* monoclinic AuInS4 (C2/m): DFT-r2SCAN E_f -0.18 eV atom⁻¹
* CaIn2S4 (Fd-3m): DFT-PBEsol E_f -1.00 eV atom⁻¹
* monoclinic TaRh (P2/m): DFT-PBEsol E_f -0.46 eV atom⁻¹
* Ru4SnN2O (P-6m2): DFT-PBEsol E_f 0.26 eV atom⁻¹
* tetragonal AgCd2InSe4 (I-42m): vdW-DF-cx (remark: doubtful: it includes the strain energy of another functional's geometry) E_f -0.42 eV atom⁻¹
* hexagonal Rb2AgAuTe2 (P-6m2): LAK E_f -0.81 eV atom⁻¹
* tetragonal MoCo2Al3 (P4/mmm): DFT-r2SCAN E_f -0.40 eV atom⁻¹
* triclinic Bi2In2S5O (P1): MACE-MPA-0 (machine-learned potential) E_f -0.57 eV atom⁻¹
* CrCu8 (I4/mmm): AM05 (remark: doubtful: it includes the strain energy of another functional's geometry) E_f 0.13 eV atom⁻¹
* tetragonal CsMg4As3 (P4/mmm): SCAN+rVV10 E_f -0.78 eV atom⁻¹
* trigonal Hg4STe3 (P3m1): DFT-r2SCAN E_f -0.17 eV atom⁻¹
* rhombohedral Ba4N2HCl (R-3m): vdW-DF3-opt2 E_f -1.10 eV atom⁻¹
* Ba2HgAsSb (P21/m): DFT-PBEsol E_f -0.87 eV atom⁻¹
* monoclinic ScWN3 (P21/m): PET-OMAD-S (machine-learned potential) E_f -1.04 eV atom⁻¹
* In3AlP2As2 (R3m): PET-MAD-S 1.6 (machine-learned potential) E_f -0.43 eV atom⁻¹
* monoclinic scandium arsenate (P21/c): DFT (LDA) E_f -2.51 eV atom⁻¹